DFT results

Mn6Co6WGe5 (space group P-62m), far pair; BEEF-vdW (remark: doubtful: it includes the strain energy of another functional's geometry); interaction energy of the pair (negative for attraction): 0.030 eV